First-principles data

wurtzite gallium mononitride, substitutional W on the Ga site, charge +1, spin 1, about C3v symmetry, nucleus: Ga with 4 N at 1.94 to 1.98 Å, 3.28 Å from the atom with the most spin, mean of 3 alike
functional: HSE06
remark: the isotropic part lacks core polarization
isotropic hf interaction constant a of ⁶⁹Ga: 42.8 MHz
Ga-69 dipolar hyperfine constant A_dip (A∥ = A_iso + 2A_dip): 2.38 MHz

bare m-HfO2(-111) surface, Cl atom (in ClOS; bonded to S, and to Hf of the surface) of reacted SOCl2 (split into ClOS (on Hf and O) and Cl (on Hf)), coverage 0.76 per nm²
functional: HSE06 ΔSCF on r²SCAN+rVV10 geometries
remark: its lab check passed, but had no case like this; other products may be lower
EB(Cl 2p3/2) (adsorbate-free surface E_vac = 0, calibrated to one experimental line): 204.20 eV

trimethylsilylated α-cristobalite SiO2(101) (2.4 OSiMe3/nm², 2.4 OH/nm²), Cl atom (bonded to Si; accepting an H bond from O; one of 2 alike) of intact adsorbed SiCl2, coverage 0.61 per nm²
functional: HSE06 ΔSCF on r²SCAN+rVV10 geometries
remark: not checked against measurements; one of several forms of this termination; at best metastable, as a reacted form is lower
ΔBE(Cl 2p3/2) vs. Cl bonded to Si in SiCl2(g): -2.28 eV

bare rutile TiO2(110), ligand transfer O* + PCl3 → O-PCl2* + Cl*, which hands Cl to a top Ti atom (originally bonded to 5 O), 1.15 nm² cell
functional: rev-vdW-DF2//r²SCAN+rVV10
remark: not checked against measurements; a higher saddle may lie on the way; a lower path may exist; a spin crossing wasn't calculated; its electronic state is in doubt; other bonds change too; sensitive to the slab's thickness; the saddle covers only a later part of the step
transition-state energy relative to the separated reactants: -0.48 eV

reaction N2H4* → 2 NH2* on Ru(10-15) precovered with 1.2 dmbd per nm², 1.69 nm² cell, dmbd: 2,3-dimethylbutadiene
functional: harmonic transition-state theory on r²SCAN+rVV10//rev-vdW-DF2
remark: the same calculation in rev-vdW-DF2 missed its lab check on clean surfaces' barriers; any barrier to entering the layer is left out
common logarithm of the reaction probability per surface collision from the gas phase at 300 °C, layer blocking not included: 0.0

the aqueous cleavage of the Si-Si bond of SiF3-SiH2F (a cluster model of silicon) by HF2⁻, 3 further explicit waters, etchant at 1 mol/L, associative path
functional: ωB97M-V/SMD//B3LYP-D4
remark: this method missed its lab check
Gibbs free energy of the third intermediate (adduct) relative to the separated reactants at 25 °C: -28.1 kJ/mol
Gibbs energy of the fourth transition state relative to the separated reactants (Si-Si breaks and H transfer, 25 °C): 25.4 kJ/mol
ΔGPC relative to isolated reactants (T = 25 °C): -183.7 kJ/mol

cassiterite (tin(IV) oxide), S at an interstitial site, in the lowest form on its migration path
functional: r2SCAN
remark: a rival form or path lies close; not checked against measurements
relaxation volume for q = +2, EF at the VBM: 16.9 Å³
relaxation volume for q = +2, EF at the CBM: 34.0 Å³

O vacancy in a-In2O3, mean over 13 sites with 3 In around the O site
functional: HSE06
remark: a learned potential made the glass; not checked against measurements
minimum single-hop barrier for vacancy migration, q = +2: 0.70 eV